{"compound": "Ni2Hf3Si4", "space_group": "C2/m", "system": "Al replacing Si (Al(Si)) (3-fold site), 1 in 12", "method": "DFT-r2SCAN", "DOS near EF (about ±0.4 eV) [states/eV per atom]": 0.365}
{"compound": "CdZn4Se4Te", "space_group": "Cm", "system": "neutral Se vacancy (site 1 of 4), 30-atom cell, from the pure elements", "method": "r2SCAN+D3(BJ)", "E_f [eV]": 3.47}
{"compound": "Al4Ru6MoCr", "space_group": "Amm2", "method": "rev-vdW-DF2", "remark": "doubtful: it includes the strain energy of another functional's geometry", "mixing energy relative to CrRu3Al2 and MoRu3Al2 in the Cmmm structure [meV per atom]": -3.756}
{"compound": "SnGaIr2Sr", "space_group": "P4/nmm", "method": "DFT (LDA)", "DOS near EF (about ±0.4 eV) [states/eV per atom]": 0.438}
{"compound": "InRuI6", "space_group": "C2", "method": "BEEF-vdW", "remark": "doubtful: it includes the strain energy of another functional's geometry", "ΔHf [eV per atom]": -0.48}
{"compound": "uranium boron carbide(100) surface", "space_group": "Cmcm", "system": "3.6 Å film", "method": "PBEsol+SOC", "work function [eV]": 3.25}
{"compound": "AgCu8", "space_group": "I4/mmm", "system": "Mg substituting for Ag, 1 in 5", "method": "DFT-PBEsol", "DOS near EF (about ±0.4 eV) [states/eV per atom]": 0.293}
{"compound": "BiHgCsF6", "space_group": "P312", "system": "neutral F vacancy (V(F)), 27-atom cell", "method": "HLE16", "total magnetic moment per cell [μ_B]": 0.999}
{"compound": "Ga2NiSc(010) surface", "space_group": "Cmcm", "system": "9.5 Å film", "method": "DFT-r2SCAN", "computed bandgap [eV]": 0.00}
{"compound": "Ga8Te3SeS4", "space_group": "P1", "system": "neutral native Se interstitial (Se(i)), 32-atom cell", "method": "HSE06+D3(BJ)", "computed max. energy gap near EF [eV]": 1.407, "computed gap between the highest occupied and lowest unoccupied levels [eV]": 1.407}
{"compound": "Ba4GeBr4", "space_group": "C2/m", "method": "DFT-HSE06", "computed max. energy gap near EF [eV]": 0.852, "computed gap between the highest occupied and lowest unoccupied levels [eV]": 0.852}
{"compound": "Ga3NiSc3Si2", "space_group": "P31m", "system": "neutral Si vacancy (V(Si)), 27-atom cell, from the pure elements", "method": "DFT-PBEsol", "E_f [eV]": 1.41}
{"compound": "ZnPdMgBa", "space_group": "R3m", "system": "neutral Mg on the Pd site (Mg(Pd)), 32-atom cell", "method": "DFT-r2SCAN", "DOS near EF (about ±0.4 eV) [states/eV per atom]": 0.543}
{"compound": "CoIrRu2", "space_group": "P-6m2", "system": "Pt replacing Co (Pt(Co)), 25% Pt", "method": "DFT-PBEsol", "length of lattice vector a [Å]": 2.684, "lattice constant c [Å]": 16.82, "doped-site bond distance d_avg, averaged over the 12 nearest neighbours [Å]": 2.711, "relative change in volume per atom [%]": 2.142}
{"compound": "Y3Ca", "space_group": "P-6m2", "system": "Sr replacing Y (Sr(Y)) (next to 12 Y), 1 in 27", "method": "r2SCAN+D3(BJ)-ATM", "DOS near EF (about ±0.4 eV) [states/eV per atom]": 1.629}
{"compound": "Ta3B2", "space_group": "P4/mbm", "system": "Cl replacing B (Cl(B)), 1 in 12", "method": "DFT-r2SCAN", "length of lattice vector a [Å]": 6.223, "lattice constant c [Å]": 3.312, "average nearest-neighbor distance at the doped site [Å]": 2.452, "relative change in volume per atom [%]": 2.073}
{"compound": "AlTi3C", "space_group": "R-3m", "method": "vdW-DF3-opt1", "DOS near EF (about ±0.4 eV) [states/eV per atom]": 0.698}
{"compound": "NiPt3", "space_group": "R-3m", "method": "DFT-PBEsol", "DOS near EF (about ±0.2 eV) [states/eV per atom]": 1.636, "average vF [10⁵ m/s]": 3.343, "electron spin polarization in an energy window around EF [%]": -26.50, "largest atomic spin magnetic moment [μ_B]": 0.758}
{"compound": "Al3Fe4", "system": "(001) thin film, about 10 Å thick ({100} on the underlying cubic axes), with Ga for the outermost Al", "method": "WC", "net magnetization [Bohr magnetons per atom]": 1.15}
{"compound": "ZnLi4N2(11-20) surface", "space_group": "R-3m", "system": "5.4 Å film", "method": "HSEsol", "computed smallest valence-to-conduction band gap at the same k-point [eV]": 1.991}
{"compound": "Ga2Ni3Sc", "space_group": "P6_3/mmc", "method": "DFT-PBEsol", "remark": "without LO-TO splitting", "ω_max(Γ) [cm^-1]": 258}
{"compound": "AuAgCs2Cl4F2", "space_group": "Fmmm", "method": "r2SCAN+D3(BJ)", "hole eff. mass (directional harmonic avg.) [m_e]": 0.787}
{"compound": "vanadyl trifluoride", "system": "neutral O vacancy (Vac(O)) in a sheet, 40-atom cell", "method": "DFT-HSE06", "computed max. energy gap near EF [eV]": 2.784, "computed gap between the highest occupied and lowest unoccupied levels [eV]": 1.946, "total magnetic moment per cell [μ_B]": 2}
{"compound": "GaNb5Sb2", "space_group": "C2/c", "system": "neutral Sb vacancy (V(Sb)), 32-atom cell", "method": "DFT-r2SCAN", "average displacement of first-nearest-neighbor atoms away from the defect site [Å]": -0.095, "max. displacement of host atoms [Å]": 0.205}